First-principles data

- glassy Ta₂O₅, one He atom, at one cell's bottleneck, in a ring of 6 Ta and 6 O atoms, centred 1.73 Å from the nearest atom of the undisturbed glass, closest contact He to O 2.09 Å, at the transition state: r²SCAN+rVV10 (remark: a learned potential made the glass) Bader atomic charge Q(He) -0.03 e, maximum host-atom displacement 0.37 Å, glass strain energy 0.26 eV
- borosilicate glass (BSG) with 4 B atoms per 15 Si atoms (Si₃₀B₈O₇₂ cell), one He atom, at one cell's bottleneck, in a ring of 8 Si, 2 B and 10 O atoms, centred 1.99 Å from the nearest atom of the undisturbed glass, closest contact He to O 2.23 Å, at the transition state: r²SCAN+rVV10 (remark: the glass is a bond-switching model) Bader atomic charge Q(He) -0.02 e, maximum host-atom displacement 0.36 Å, glass strain energy 0.10 eV